aqueous [CrO3(H3PO4)] complex, tetrahedral, singlet, ligand bound by 1 phosphoryl O, protonated at phosphoryl O ×3; ligand, in any protonation state: phosphate by ωB97M-V/SMD//B3LYP-D4 with no outer waters → intrinsic atomic orbital (IAO) charge of the Cr atom 1.42 e, partial charge of the coordinated H3PO4 group in the intrinsic atomic orbital basis 0.34 e, mean q_IAO per oxo ligand -0.59 e, IAO charge on the most positive H 0.465 e
[Cr(C2H7O7P2)(H2O)5]²⁺(aq), octahedral, quartet, ligand bound by 1 phosphoryl O, protonated at alcohol O and phosphoryl O ×3; ligand, in any protonation state: 1-hydroxyethane-1,1-diphosphonate by ωB97M-V/SMD//B3LYP-D4 with no outer waters → intrinsic atomic orbital (IAO) charge of the Cr atom 1.59 e, total IAO partial charge on 1-hydroxyethane-1,1-diphosphonate -0.46 e, mean IAO fragment charge per aquo ligand 0.17 e, IAO charge on the most positive H 0.452 e, spin density condensed to the chromium atom 2.92
aqueous [CrO2(C6H7O7)(OH)] complex, tetrahedral, singlet, ligand bound by 1 alcohol O, protonated at carboxyl O ×3; ligand, in any protonation state: citrate by ωB97M-V/SMD//B3LYP-D4 with no outer waters → intrinsic atomic orbital (IAO) charge of the Cr atom 1.47 e, total IAO partial charge on citrate -0.30 e, mean q_IAO per oxo ligand -0.44 e, net charge of the coordinated OH group in the intrinsic atomic orbital basis -0.28 e, IAO charge on the most positive H 0.439 e
aqueous [Cr(C2H8N2)2(H2O)2]³⁺, octahedral, quartet, ligand bound by 4 amine N; ligand, in any protonation state: ethylenediamine by ωB97M-V/SMD//B3LYP-D4 with no outer waters → intrinsic atomic orbital (IAO) charge of the Cr atom 1.48 e, mean intrinsic atomic orbital charge per ethylenediamine ligand 0.57 e, mean IAO fragment charge per aquo ligand 0.19 e, IAO charge on the most positive H 0.450 e, spin density condensed to the chromium atom 3.09